Relaxed structures from a DFT study of the etch step (*NH)Si(CH3)3 + HF(g) → *NH2 + SiF(CH3)3(g) (HF breaking the last Si-N back bond) on α-cristobalite SiO2(101) with 4.9 single silanols per nm²

They can include metastable forms, forms that only their symmetry keeps from distorting, and reference structures, such as a clean host or a free molecule. Many lattices were held, and may come from another functional. Learned potentials proposed many of the starting structures, and made any amorphous part.

A slab (3 C, 1 F, 26 H, 1 N, 63 O and 33 Si atoms), relaxed in r2SCAN+rVV10 with the first 40 atoms held:
127
Lattice="12.8567 0 0 -2.0524 12.6918 0 0 0 27.5" pbc="T T F"
H 7.08 2.814 6
H 3.353 5.987 6
H -0.375 9.16 6
H 8.755 12.333 6
H 1.73 0.184 6.474
H 10.859 3.357 6.474
H 7.132 6.53 6.474
H 3.405 9.703 6.474
O 5.86 1.102 7.332
O 2.133 4.275 7.332
O 11.262 7.448 7.332
O 7.535 10.621 7.332
Si 6.589 2.542 7.355
Si 2.862 5.715 7.355
Si -0.866 8.888 7.355
Si 8.264 12.061 7.355
Si 2.254 0.295 7.843
O 9.267 0.518 7.773
Si 11.383 3.467 7.843
O 5.539 3.691 7.773
Si 7.656 6.64 7.843
O 1.812 6.864 7.773
Si 3.929 9.813 7.843
O 10.941 10.037 7.773
O 0 2.816 7.898
O 9.129 5.989 7.898
O 5.402 9.162 7.898
O 1.675 12.335 7.898
Si 5.232 0.017 8.345
O 2.383 1.84 8.29
Si 1.505 3.19 8.345
O 11.512 5.013 8.29
Si 10.634 6.363 8.345
O 7.785 8.186 8.29
Si 6.907 9.536 8.345
O 4.058 11.358 8.29
O 7.806 2.577 8.414
O 4.078 5.75 8.414
O 0.351 8.923 8.414
O 9.481 12.096 8.414
Si 9.11 1.722 8.85
Si 10.775 11.235 8.85
O 10.409 2.678 8.866
Si 5.379 4.893 8.856
O 6.681 5.85 8.863
Si 1.65 8.065 8.857
O 2.954 9.021 8.865
O -0.773 12.186 8.869
O 5.216 0.631 9.832
O 1.547 3.831 9.825
O 10.683 7.016 9.815
O 6.909 10.189 9.826
O 10.507 10.65 10.328
O 8.954 1.152 10.359
O 5.212 4.321 10.359
O 1.467 7.488 10.355
O 9.232 5.327 11.194
Si 10.016 6.744 11.249
Si 4.615 0.436 11.314
O 0.183 2.119 11.253
Si 0.915 3.565 11.282
O 5.489 8.521 11.256
Si 6.289 9.924 11.287
O 1.827 11.701 11.453
O 3.615 1.651 11.65
O -0.145 4.739 11.618
O 8.984 7.936 11.589
O 5.281 11.124 11.704
Si 11.087 10.801 11.832
Si 9.495 1.382 11.869
Si 5.701 4.536 11.892
Si 1.948 7.686 11.892
O -0.305 10.14 11.885
O 10.954 0.758 12.121
O 7.179 3.923 12.131
O 3.426 7.07 12.113
O -1.611 12.357 12.236
O 5.882 0.544 12.325
O 9.577 2.942 12.262
O 5.826 6.106 12.261
O 2.064 9.24 12.301
Si 12.519 1.069 12.378
O 2.067 3.623 12.414
Si 8.724 4.311 12.355
O 11.169 6.748 12.382
Si 4.962 7.465 12.378
O 7.474 9.939 12.388
Si 1.157 10.582 12.435
Si -0.368 5.884 12.746
Si 8.782 9.053 12.743
Si 5.105 12.355 12.729
O 8.466 0.59 12.849
Si 3.388 2.768 12.812
O 0.909 6.868 12.831
O 10.067 10.029 12.832
O 4.664 3.769 12.859
O 8.963 5.019 13.808
O 5.157 8.149 13.849
O -0.103 1.71 13.856
O 1.022 11.074 13.946
H 9.877 4.984 14.133
H 0.807 1.667 14.191
O 3.064 2.082 14.234
O -0.745 5.19 14.174
H 6.064 8.131 14.186
O 8.426 8.317 14.155
H 8.746 7.413 14.267
H 4.57 10.711 14.281
N 4.743 11.72 14.344
H -0.286 4.375 14.407
H 1.613 11.744 14.376
H 3.683 1.391 14.577
H 7.955 11.927 14.586
H 3.73 12.203 14.638
F 4.654 0.101 14.972
H 8.241 1.75 15.298
H 7.569 10.371 15.346
C 7.523 11.456 15.474
Si 5.801 12.049 15.811
C 7.736 1.184 16.085
H 6.69 1.502 16.124
H 8.165 11.707 16.325
H 4.961 9.998 16.915
H 8.205 1.45 17.037
C 4.962 11.068 17.144
H 3.924 11.39 17.263
H 5.47 11.198 18.104

A slab (3 C, 1 F, 26 H, 1 N, 63 O and 33 Si atoms), relaxed in r2SCAN+rVV10 with the first 40 atoms held:
127
Lattice="12.8567 0 0 -2.0524 12.6918 0 0 0 27.5" pbc="T T F"
H 7.08 2.814 6
H 3.353 5.987 6
H -0.375 9.16 6
H 8.755 12.333 6
H 1.73 0.184 6.474
H 10.859 3.357 6.474
H 7.132 6.53 6.474
H 3.405 9.703 6.474
O 5.86 1.102 7.332
O 2.133 4.275 7.332
O 11.262 7.448 7.332
O 7.535 10.621 7.332
Si 6.589 2.542 7.355
Si 2.862 5.715 7.355
Si -0.866 8.888 7.355
Si 8.264 12.061 7.355
Si 2.254 0.295 7.843
O 9.267 0.518 7.773
Si 11.383 3.467 7.843
O 5.539 3.691 7.773
Si 7.656 6.64 7.843
O 1.812 6.864 7.773
Si 3.929 9.813 7.843
O 10.941 10.037 7.773
O 0 2.816 7.898
O 9.129 5.989 7.898
O 5.402 9.162 7.898
O 1.675 12.335 7.898
Si 5.232 0.017 8.345
O 2.383 1.84 8.29
Si 1.505 3.19 8.345
O 11.512 5.013 8.29
Si 10.634 6.363 8.345
O 7.785 8.186 8.29
Si 6.907 9.536 8.345
O 4.058 11.358 8.29
O 7.806 2.577 8.414
O 4.078 5.75 8.414
O 0.351 8.923 8.414
O 9.481 12.096 8.414
Si 9.106 1.72 8.854
O 10.408 2.677 8.865
Si 5.379 4.892 8.85
O 6.68 5.85 8.865
Si 1.651 8.063 8.853
O 2.952 9.02 8.865
Si 10.781 11.238 8.855
O -0.774 12.195 8.866
O 5.226 0.672 9.818
O 1.525 3.836 9.821
O 10.661 7.013 9.819
O 6.901 10.182 9.826
O 5.202 4.304 10.346
O 1.466 7.458 10.341
O 8.923 1.152 10.357
O 10.595 10.664 10.355
O 0.057 2.182 11.239
O 9.178 5.365 11.219
Si 4.573 0.458 11.276
Si 0.84 3.6 11.256
Si 9.973 6.779 11.252
O 5.437 8.548 11.266
Si 6.234 9.959 11.276
O 1.751 11.725 11.288
O 3.551 1.667 11.609
O -0.183 4.81 11.572
O 8.959 7.992 11.575
O 5.226 11.168 11.635
Si 9.388 1.375 11.894
Si 5.666 4.546 11.878
Si 1.927 7.694 11.877
Si 11.069 10.88 11.892
O 10.858 0.771 12.163
O 7.133 3.939 12.174
O 5.787 6.116 12.222
O 3.394 7.08 12.161
O 2.05 9.265 12.2
O -0.317 10.278 12.151
O 9.509 2.948 12.257
O -1.682 12.449 12.26
O 5.767 0.535 12.364
Si 12.409 1.14 12.383
O 1.991 3.637 12.392
Si 8.684 4.329 12.37
O 11.123 6.79 12.391
Si 4.938 7.481 12.387
O 7.411 9.973 12.389
Si 1.235 10.648 12.398
Si -0.407 5.925 12.729
Si 8.732 9.106 12.732
O 8.332 0.603 12.844
Si 3.322 2.792 12.757
O 4.605 3.782 12.834
O 0.864 6.92 12.827
O 10.007 10.095 12.835
Si 4.989 12.307 12.768
O -0.199 1.827 13.844
O 8.941 5.03 13.824
O 5.18 8.107 13.87
O 1.485 11.24 13.883
H 9.864 5.007 14.124
O -0.763 5.181 14.139
O 8.381 8.36 14.142
H 2.429 11.298 14.128
H 0.707 1.758 14.181
O 2.969 2.136 14.197
H 6.107 8.143 14.151
N 4.566 11.524 14.221
H -0.387 4.302 14.275
H 8.745 7.476 14.269
H 4.972 10.619 14.428
H 3.637 1.601 14.65
H 7.527 2.57 14.592
H 4.451 12.077 15.06
H 5.033 4.255 15.292
F 5.15 1.179 15.674
C 7.649 2.387 15.663
H 8.209 1.454 15.78
H 8.262 3.201 16.062
C 5.052 3.91 16.329
Si 5.997 2.328 16.489
H 4.017 3.794 16.661
H 5.513 4.695 16.936
C 6.088 1.723 18.239
H 6.554 0.735 18.297
H 5.094 1.654 18.689
H 6.685 2.405 18.852

A slab (3 C, 1 F, 26 H, 1 N, 63 O and 33 Si atoms), relaxed in r2SCAN+rVV10 with the first 40 atoms held:
127
Lattice="12.8567 0 0 -2.0524 12.6918 0 0 0 27.5" pbc="T T F"
H 7.08 2.814 6
H 3.353 5.987 6
H -0.375 9.16 6
H 8.755 12.333 6
H 1.73 0.184 6.474
H 10.859 3.357 6.474
H 7.132 6.53 6.474
H 3.405 9.703 6.474
O 5.86 1.102 7.332
O 2.133 4.275 7.332
O 11.262 7.448 7.332
O 7.535 10.621 7.332
Si 6.589 2.542 7.355
Si 2.862 5.715 7.355
Si -0.866 8.888 7.355
Si 8.264 12.061 7.355
Si 2.254 0.295 7.843
O 9.267 0.518 7.773
Si 11.383 3.467 7.843
O 5.539 3.691 7.773
Si 7.656 6.64 7.843
O 1.812 6.864 7.773
Si 3.929 9.813 7.843
O 10.941 10.037 7.773
O 0 2.816 7.898
O 9.129 5.989 7.898
O 5.402 9.162 7.898
O 1.675 12.335 7.898
Si 5.232 0.017 8.345
O 2.383 1.84 8.29
Si 1.505 3.19 8.345
O 11.512 5.013 8.29
Si 10.634 6.363 8.345
O 7.785 8.186 8.29
Si 6.907 9.536 8.345
O 4.058 11.358 8.29
O 7.806 2.577 8.414
O 4.078 5.75 8.414
O 0.351 8.923 8.414
O 9.481 12.096 8.414
Si 9.11 1.722 8.848
Si 10.774 11.235 8.849
O 10.409 2.679 8.866
Si 5.379 4.893 8.854
O 6.681 5.85 8.864
Si 1.65 8.065 8.857
O 2.953 9.022 8.865
O -0.773 12.185 8.869
O 5.228 0.625 9.837
O 1.547 3.826 9.828
O 10.685 7.015 9.816
O 6.905 10.188 9.827
O 10.499 10.652 10.327
O 8.949 1.149 10.352
O 5.208 4.316 10.354
O 1.467 7.486 10.355
O 0.176 2.111 11.25
O 9.235 5.325 11.195
Si 4.62 0.415 11.315
Si 0.911 3.554 11.282
Si 10.017 6.742 11.25
O 5.487 8.518 11.256
Si 6.283 9.926 11.289
O 1.81 11.687 11.419
O -0.143 4.731 11.622
O 8.983 7.931 11.59
O 3.618 1.633 11.65
O 5.274 11.123 11.706
Si 11.075 10.797 11.833
Si 9.483 1.377 11.864
Si 5.705 4.532 11.883
Si 1.947 7.681 11.893
O -0.318 10.132 11.881
O 10.941 0.745 12.112
O 7.182 3.917 12.118
O 3.426 7.069 12.115
O -1.619 12.353 12.241
O 9.584 2.939 12.253
O 5.826 6.1 12.253
O 2.055 9.236 12.304
O 5.853 0.495 12.364
Si 12.503 1.061 12.373
O 2.066 3.603 12.414
Si 8.727 4.304 12.351
O 11.172 6.745 12.381
Si 4.964 7.461 12.378
O 7.47 9.934 12.387
Si 1.147 10.576 12.411
Si -0.368 5.877 12.748
Si 8.775 9.047 12.745
O 8.444 0.605 12.836
Si 3.396 2.761 12.8
O 0.91 6.861 12.831
O 10.061 10.023 12.835
Si 5.104 12.33 12.768
O 4.669 3.761 12.852
O -0.128 1.712 13.849
O 8.954 5.007 13.807
O 5.16 8.134 13.851
O 0.992 11.094 13.918
H 9.865 4.97 14.141
H 0.772 1.646 14.204
O 3.079 2.086 14.235
O -0.745 5.181 14.174
H 6.07 8.137 14.182
O 8.418 8.308 14.154
H 8.732 7.4 14.262
H 4.641 10.708 14.347
H -0.311 4.348 14.389
H 1.623 11.686 14.373
N 4.824 11.715 14.379
H 8.045 11.976 14.532
H 3.712 1.439 14.599
H 3.654 12.271 14.761
F 4.749 0.033 15.082
H 8.281 1.801 15.216
H 7.707 10.446 15.361
C 7.641 11.535 15.447
Si 5.904 12.096 15.785
C 7.83 1.239 16.038
H 6.786 1.55 16.134
H 8.294 11.834 16.274
H 8.349 1.524 16.958
H 5.133 10.072 16.987
C 5.146 11.147 17.192
H 4.117 11.468 17.375
H 5.716 11.297 18.114

A slab (3 C, 1 F, 26 H, 1 N, 63 O and 33 Si atoms), relaxed in r2SCAN+rVV10 with the first 40 atoms held:
127
Lattice="12.8567 0 0 -2.0524 12.6918 0 0 0 27.5" pbc="T T F"
H 7.08 2.814 6
H 3.353 5.987 6
H -0.375 9.16 6
H 8.755 12.333 6
H 1.73 0.184 6.474
H 10.859 3.357 6.474
H 7.132 6.53 6.474
H 3.405 9.703 6.474
O 5.86 1.102 7.332
O 2.133 4.275 7.332
O 11.262 7.448 7.332
O 7.535 10.621 7.332
Si 6.589 2.542 7.355
Si 2.862 5.715 7.355
Si -0.866 8.888 7.355
Si 8.264 12.061 7.355
Si 2.254 0.295 7.843
O 9.267 0.518 7.773
Si 11.383 3.467 7.843
O 5.539 3.691 7.773
Si 7.656 6.64 7.843
O 1.812 6.864 7.773
Si 3.929 9.813 7.843
O 10.941 10.037 7.773
O 0 2.816 7.898
O 9.129 5.989 7.898
O 5.402 9.162 7.898
O 1.675 12.335 7.898
Si 5.232 0.017 8.345
O 2.383 1.84 8.29
Si 1.505 3.19 8.345
O 11.512 5.013 8.29
Si 10.634 6.363 8.345
O 7.785 8.186 8.29
Si 6.907 9.536 8.345
O 4.058 11.358 8.29
O 7.806 2.577 8.414
O 4.078 5.75 8.414
O 0.351 8.923 8.414
O 9.481 12.096 8.414
Si 9.11 1.722 8.846
Si 10.774 11.235 8.849
O 10.409 2.68 8.866
Si 5.379 4.893 8.854
O 6.681 5.85 8.864
Si 1.65 8.065 8.857
O 2.953 9.022 8.865
O -0.773 12.185 8.869
O 5.227 0.628 9.835
O 1.548 3.828 9.827
O 10.68 7.012 9.818
O 6.904 10.188 9.827
O 8.952 1.143 10.348
O 10.502 10.651 10.327
O 5.211 4.315 10.355
O 1.467 7.487 10.355
O 0.176 2.115 11.25
O 9.234 5.327 11.207
Si 4.62 0.419 11.314
Si 0.912 3.558 11.282
Si 10.017 6.743 11.256
O 5.493 8.514 11.257
Si 6.283 9.924 11.289
O 1.816 11.689 11.423
O -0.142 4.736 11.622
O 8.985 7.934 11.599
O 3.617 1.635 11.651
O 5.269 11.116 11.711
Si 11.082 10.8 11.831
Si 9.49 1.371 11.858
Si 5.708 4.529 11.885
Si 1.95 7.681 11.893
O -0.313 10.132 11.881
O 10.948 0.741 12.109
O 7.183 3.911 12.122
O 3.429 7.067 12.112
O 9.587 2.932 12.244
O -1.609 12.355 12.235
O 5.828 6.097 12.255
O 2.06 9.236 12.304
O 5.859 0.504 12.356
Si 12.509 1.062 12.372
O 2.067 3.607 12.413
Si 8.728 4.296 12.357
O 11.173 6.748 12.385
Si 4.967 7.458 12.378
O 7.472 9.941 12.386
Si 1.152 10.577 12.413
Si -0.366 5.88 12.749
Si 8.777 9.057 12.748
O 8.453 0.595 12.83
Si 3.395 2.762 12.801
O 0.913 6.863 12.833
O 10.065 10.03 12.835
Si 5.104 12.333 12.762
O 4.67 3.759 12.853
O -0.123 1.707 13.85
O 8.958 4.978 13.822
O 5.161 8.131 13.852
O 0.998 11.093 13.92
H 9.872 4.948 14.146
H 0.777 1.644 14.203
O 3.075 2.086 14.235
O -0.742 5.184 14.176
H 6.069 8.131 14.185
O 8.417 8.329 14.163
H 8.756 7.435 14.293
H -0.295 4.358 14.397
H 4.645 10.725 14.36
H 1.624 11.695 14.37
N 4.817 11.735 14.38
H 3.707 1.434 14.595
H 8.05 11.961 14.552
H 3.666 12.276 14.744
F 4.742 0.046 15.062
H 8.327 1.83 15.143
H 7.667 10.452 15.399
C 7.626 11.542 15.469
Si 5.899 12.147 15.78
C 7.855 1.3 15.973
H 6.815 1.634 16.047
H 8.276 11.839 16.299
H 8.365 1.606 16.892
H 5.091 10.173 17.039
C 5.117 11.255 17.21
H 4.091 11.597 17.371
H 5.681 11.427 18.131

A slab (3 C, 1 F, 26 H, 1 N, 63 O and 33 Si atoms), relaxed in r2SCAN+rVV10 with the first 40 atoms held:
127
Lattice="12.8567 0 0 -2.0524 12.6918 0 0 0 27.5" pbc="T T F"
H 7.08 2.814 6
H 3.353 5.987 6
H -0.375 9.16 6
H 8.755 12.333 6
H 1.73 0.184 6.474
H 10.859 3.357 6.474
H 7.132 6.53 6.474
H 3.405 9.703 6.474
O 5.86 1.102 7.332
O 2.133 4.275 7.332
O 11.262 7.448 7.332
O 7.535 10.621 7.332
Si 6.589 2.542 7.355
Si 2.862 5.715 7.355
Si -0.866 8.888 7.355
Si 8.264 12.061 7.355
Si 2.254 0.295 7.843
O 9.267 0.518 7.773
Si 11.383 3.467 7.843
O 5.539 3.691 7.773
Si 7.656 6.64 7.843
O 1.812 6.864 7.773
Si 3.929 9.813 7.843
O 10.941 10.037 7.773
O 0 2.816 7.898
O 9.129 5.989 7.898
O 5.402 9.162 7.898
O 1.675 12.335 7.898
Si 5.232 0.017 8.345
O 2.383 1.84 8.29
Si 1.505 3.19 8.345
O 11.512 5.013 8.29
Si 10.634 6.363 8.345
O 7.785 8.186 8.29
Si 6.907 9.536 8.345
O 4.058 11.358 8.29
O 7.806 2.577 8.414
O 4.078 5.75 8.414
O 0.351 8.923 8.414
O 9.481 12.096 8.414
Si 9.11 1.723 8.848
Si 10.776 11.237 8.849
O 10.409 2.68 8.864
Si 5.379 4.892 8.853
O 6.68 5.849 8.864
Si 1.65 8.064 8.853
O 2.953 9.021 8.868
O -0.773 12.187 8.869
O 5.243 0.64 9.831
O 1.54 3.825 9.827
O 10.687 7.011 9.817
O 6.887 10.18 9.832
O 5.198 4.311 10.35
O 1.454 7.48 10.348
O 10.524 10.65 10.332
O 8.955 1.15 10.35
O 0.152 2.108 11.242
O 9.221 5.325 11.19
Si 10.01 6.738 11.247
Si 4.608 0.403 11.294
Si 0.899 3.547 11.276
O 5.477 8.509 11.272
Si 6.265 9.924 11.301
O 1.775 11.673 11.295
O 3.595 1.611 11.636
O -0.152 4.73 11.616
O 8.981 7.934 11.578
O 5.258 11.114 11.733
Si 11.062 10.807 11.849
Si 9.459 1.38 11.871
Si 5.69 4.516 11.881
Si 1.937 7.662 11.884
O -0.326 10.151 11.965
O 10.919 0.751 12.141
O 7.169 3.907 12.11
O 3.413 7.051 12.107
O 9.575 2.944 12.256
Si 8.71 4.304 12.347
O 5.809 6.083 12.256
O 2.044 9.222 12.294
Si 1.184 10.589 12.342
O -1.643 12.361 12.262
O 5.798 0.438 12.385
Si 12.481 1.075 12.382
O 2.053 3.59 12.406
O 11.16 6.737 12.384
Si 4.95 7.445 12.384
O 7.463 9.924 12.388
Si -0.381 5.867 12.747
Si 8.764 9.036 12.744
O 8.397 0.626 12.822
Si 3.378 2.736 12.791
O 4.655 3.733 12.841
O 0.894 6.861 12.83
O 10.048 10.02 12.84
Si 5.076 12.315 12.814
O -0.125 1.74 13.848
O 8.927 5.02 13.8
O 1.312 11.308 13.789
O 5.118 8.098 13.866
O 8.43 8.277 14.147
H 0.789 1.705 14.172
O 3.038 2.066 14.22
H 9.827 4.962 14.154
O -0.744 5.168 14.174
H 8.691 7.348 14.212
H 6.023 8.146 14.202
H -0.332 4.318 14.368
N 4.875 11.769 14.431
H 4.531 10.81 14.472
H 8.107 11.896 14.463
H 3.687 1.457 14.624
H 1.069 10.842 14.591
H 3.562 12.617 14.975
H 8.462 1.806 15.154
H 7.75 10.402 15.347
F 4.919 0.463 15.417
C 7.722 11.494 15.405
Si 6.009 12.123 15.77
C 8.073 1.274 16.026
H 7.07 1.653 16.238
H 8.41 11.797 16.201
H 8.715 1.523 16.877
H 5.207 10.161 17.058
C 5.283 11.238 17.238
H 4.283 11.615 17.472
H 5.908 11.376 18.125

A slab (3 C, 1 F, 26 H, 1 N, 63 O and 33 Si atoms), relaxed in r2SCAN+rVV10 with the first 40 atoms held:
127
Lattice="12.8567 0 0 -2.0524 12.6918 0 0 0 27.5" pbc="T T F"
H 7.08 2.814 6
H 3.353 5.987 6
H -0.375 9.16 6
H 8.755 12.333 6
H 1.73 0.184 6.474
H 10.859 3.357 6.474
H 7.132 6.53 6.474
H 3.405 9.703 6.474
O 5.86 1.102 7.332
O 2.133 4.275 7.332
O 11.262 7.448 7.332
O 7.535 10.621 7.332
Si 6.589 2.542 7.355
Si 2.862 5.715 7.355
Si -0.866 8.888 7.355
Si 8.264 12.061 7.355
Si 2.254 0.295 7.843
O 9.267 0.518 7.773
Si 11.383 3.467 7.843
O 5.539 3.691 7.773
Si 7.656 6.64 7.843
O 1.812 6.864 7.773
Si 3.929 9.813 7.843
O 10.941 10.037 7.773
O 0 2.816 7.898
O 9.129 5.989 7.898
O 5.402 9.162 7.898
O 1.675 12.335 7.898
Si 5.232 0.017 8.345
O 2.383 1.84 8.29
Si 1.505 3.19 8.345
O 11.512 5.013 8.29
Si 10.634 6.363 8.345
O 7.785 8.186 8.29
Si 6.907 9.536 8.345
O 4.058 11.358 8.29
O 7.806 2.577 8.414
O 4.078 5.75 8.414
O 0.351 8.923 8.414
O 9.481 12.096 8.414
Si 9.105 1.72 8.852
O 10.408 2.676 8.865
Si 5.378 4.891 8.855
O 6.68 5.848 8.866
Si 1.651 8.066 8.854
O 2.955 9.02 8.866
Si 10.781 11.238 8.856
O -0.774 12.195 8.865
O 5.251 0.665 9.819
O 1.52 3.829 9.825
O 10.647 7.006 9.824
O 6.916 10.179 9.823
O 8.915 1.145 10.35
O 5.186 4.315 10.353
O 1.453 7.498 10.355
O 10.599 10.669 10.359
O 0.025 2.193 11.243
O 9.157 5.371 11.246
O 5.45 8.528 11.25
O 1.72 11.7 11.227
Si 4.567 0.424 11.254
Si 0.832 3.599 11.261
Si 9.96 6.78 11.262
Si 6.229 9.951 11.261
O 3.544 1.635 11.568
O -0.172 4.823 11.58
O 8.955 8.001 11.588
O 5.202 11.158 11.575
Si 9.362 1.375 11.89
Si 5.637 4.531 11.896
Si 1.911 7.718 11.895
Si 11.049 10.897 11.902
O 10.828 0.764 12.172
O 7.11 3.931 12.168
O 3.38 7.107 12.153
O -0.336 10.301 12.187
O 9.488 2.945 12.251
O 5.751 6.1 12.26
O 2.03 9.286 12.266
O -1.701 12.467 12.263
O 5.719 0.445 12.386
Si 12.376 1.153 12.388
O 1.987 3.608 12.396
Si 8.657 4.322 12.385
O 11.117 6.794 12.394
Si 4.929 7.482 12.382
O 7.393 9.983 12.386
Si 1.218 10.676 12.387
Si 3.312 2.739 12.734
Si -0.414 5.932 12.74
Si 8.713 9.119 12.74
O 8.292 0.604 12.827
O 4.576 3.745 12.833
O 0.85 6.937 12.837
O 9.984 10.116 12.84
Si 4.987 12.259 12.754
O -0.242 1.841 13.848
O 8.9 5 13.849
O 5.153 8.159 13.85
O 1.494 11.377 13.837
O 2.97 1.989 14.139
O -0.766 5.192 14.148
H 4.769 10.433 14.128
H 2.429 11.376 14.115
H 0.665 1.793 14.185
H 9.813 4.967 14.172
H 6.072 8.18 14.158
O 8.353 8.39 14.154
N 4.72 11.448 14.228
H 3.3 1.088 14.253
H -0.39 4.317 14.301
H 8.733 7.518 14.316
H 7.646 12.344 15.141
H 7.293 1.709 15.163
H 7.409 10.724 15.802
Si 5.289 12.004 15.793
H 5.767 1.235 15.923
C 7.134 11.777 15.925
C 6.852 1.1 15.959
H 7.194 1.514 16.913
H 4.649 9.87 16.887
H 7.525 12.113 16.89
H 3.338 11.022 17.013
C 4.43 10.928 17.065
H 4.777 11.138 18.084
H 3.348 12.465 18.318
F 4.992 0.517 18.687

A slab (17 H, 1 N, 63 O and 32 Si atoms), relaxed in r2SCAN+rVV10 with the first 40 atoms held:
113
Lattice="12.8567 0 0 -2.0524 12.6918 0 0 0 27.5" pbc="T T F"
H 7.08 2.814 6
H 3.353 5.987 6
H -0.375 9.16 6
H 8.755 12.333 6
H 1.73 0.184 6.474
H 10.859 3.357 6.474
H 7.132 6.53 6.474
H 3.405 9.703 6.474
O 5.86 1.102 7.332
O 2.133 4.275 7.332
O 11.262 7.448 7.332
O 7.535 10.621 7.332
Si 6.589 2.542 7.355
Si 2.862 5.715 7.355
Si -0.866 8.888 7.355
Si 8.264 12.061 7.355
Si 2.254 0.295 7.843
O 9.267 0.518 7.773
Si 11.383 3.467 7.843
O 5.539 3.691 7.773
Si 7.656 6.64 7.843
O 1.812 6.864 7.773
Si 3.929 9.813 7.843
O 10.941 10.037 7.773
O 0 2.816 7.898
O 9.129 5.989 7.898
O 5.402 9.162 7.898
O 1.675 12.335 7.898
Si 5.232 0.017 8.345
O 2.383 1.84 8.29
Si 1.505 3.19 8.345
O 11.512 5.013 8.29
Si 10.634 6.363 8.345
O 7.785 8.186 8.29
Si 6.907 9.536 8.345
O 4.058 11.358 8.29
O 7.806 2.577 8.414
O 4.078 5.75 8.414
O 0.351 8.923 8.414
O 9.481 12.096 8.414
Si 10.775 11.238 8.85
Si 9.108 1.721 8.852
O 10.409 2.677 8.863
Si 5.378 4.892 8.853
O 6.68 5.848 8.865
Si 1.65 8.067 8.855
O 2.955 9.02 8.868
O -0.772 12.187 8.868
O 5.262 0.626 9.839
O 1.54 3.831 9.824
O 10.675 7.014 9.818
O 6.909 10.174 9.827
O 5.187 4.309 10.349
O 10.527 10.664 10.339
O 8.935 1.155 10.355
O 1.449 7.511 10.362
O 0.125 2.124 11.227
O 9.189 5.348 11.194
Si 9.989 6.755 11.248
Si 4.624 0.386 11.298
Si 0.88 3.558 11.264
O 5.457 8.532 11.273
Si 6.249 9.947 11.281
O 1.746 11.678 11.291
O 3.609 1.607 11.613
O -0.162 4.746 11.601
O 8.972 7.96 11.583
O 5.247 11.163 11.626
Si 9.417 1.39 11.884
Si 5.667 4.528 11.882
Si 1.916 7.686 11.905
Si 11.038 10.837 11.863
O -0.35 10.185 12.007
O 10.884 0.767 12.141
O 7.144 3.923 12.126
O 3.392 7.084 12.131
O 9.548 2.96 12.248
O 5.778 6.097 12.245
O 2.007 9.242 12.35
O -1.67 12.394 12.274
O 5.771 0.391 12.43
Si 12.441 1.103 12.373
O 2.039 3.589 12.393
Si 8.687 4.32 12.35
O 11.142 6.746 12.384
Si 4.937 7.468 12.387
O 7.433 9.951 12.384
Si 1.163 10.619 12.362
Si -0.4 5.873 12.742
Si 8.734 9.067 12.743
O 8.356 0.648 12.841
Si 3.366 2.732 12.752
O 4.625 3.744 12.841
O 0.871 6.87 12.837
O 10.015 10.055 12.845
Si 5.082 12.272 12.814
O -0.169 1.799 13.83
O 8.911 5.037 13.802
O 1.287 11.373 13.806
O 5.121 8.106 13.872
H 0.747 1.776 14.147
H 9.816 4.991 14.145
O 8.389 8.321 14.15
O 3.018 2.009 14.172
O -0.757 5.148 14.158
H 8.668 7.4 14.236
H 6.034 8.195 14.182
H 3.428 1.148 14.324
H -0.42 4.253 14.289
N 4.989 11.545 14.332
H 4.695 10.583 14.42
H 1.222 10.835 14.599
H 5.633 11.807 15.06
